SrTiO3 in Amm2 was studied in WC (remark: doubtful: it includes the strain energy of another functional's geometry), where its energy relative to the P4mm phase equals -0.02 meV atom⁻¹.
WTeO6 in Fm-3m was studied in DFT (LDA) (remark: doubtful: it includes the strain energy of another functional's geometry), where its energy relative to the P4mm phase equals -11.28 meV atom⁻¹.
ordered Mg0.5Zn0.5O in P3m1 was studied in DFT-r2SCAN, where its energy relative to the P4mm phase equals 3.00 meV atom⁻¹.
Within WC, NaBiRu2O6 in Cmm2 (remark: doubtful: it includes the strain energy of another functional's geometry) is found to have an energy relative to the P4mm phase of -5.10 meV atom⁻¹.
KNbO3 in Pm-3m was studied in DFT-PBEsol, where its energy relative to the P4mm phase equals 4.53 meV atom⁻¹.
Within SevenNet-l3i5 (machine-learned potential), 2H-CuInO2 in P63/mmc is found to have an energy relative to the P4mm phase of -377.0 meV atom⁻¹.
rhombohedral BaTiO3 was studied in SevenNet-l3i5 (machine-learned potential), where its energy relative to the P4mm phase equals -3.46 meV atom⁻¹.
cubic PbZrO3 in Pm-3m (optimized from Pm-3m input geometry) was studied in DFT-PBE (remark: doubtful: it includes the strain energy of another functional's geometry), where its energy relative to the P4mm phase equals 37.32 meV atom⁻¹.
NaBiO2 in P2_1/m was studied in MACE-MPA-0 (machine-learned potential), where its energy relative to the P4mm phase equals -45.36 meV atom⁻¹.
cubic PbTiO3 in Pm-3m (optimized from Pm-3m input geometry) was studied in DFT-r2SCAN (remark: doubtful: it includes the strain energy of another functional's geometry), where its energy relative to the P4mm phase equals 26.74 meV atom⁻¹.
Within SCAN, BiScO3 in Pm-3m (remark: doubtful: it includes the strain energy of another functional's geometry) is found to have an energy relative to the P4mm phase of 248.7 meV atom⁻¹.
Within rigid-ion Morse (force field), Ba2SnTiO6 in Fm-3m (remark: doubtful) is found to have an energy relative to the P4mm phase of -2.90 meV atom⁻¹.
ZnBi2TiO6 in P4/mmm was studied in SevenNet-0 (machine-learned potential), where its energy relative to the P4mm phase equals 212.2 meV atom⁻¹.
Within PBE+D3(BJ), CuSbSe2 in P2_1/m is found to have an energy relative to the P4mm phase of -118.4 meV atom⁻¹.
Ba2ZrTiO6 in P4mm (initial space group Cm) was studied in DFT-PBE (remark: doubtful: it includes the strain energy of another functional's geometry), where its energy relative to the P4mm phase equals -0.03 meV atom⁻¹.